Simulation summary

| formula | system | theory | remark | gallium-71 quadrupolar coupling C_Q [MHz] |
|---|---|---|---|---|
| low-density a-InGaZnO<sub>4</sub> model with ρ = 4.75 g·cm⁻³ | Ga atom (bonded to 4 O at 1.80 to 1.87 Å), defect-free, melt-quenched sample 1 | r2SCAN with semicore states | such values missed their lab check; a learned potential made the glass; the sign means little, as η is near 1 | 13.1 |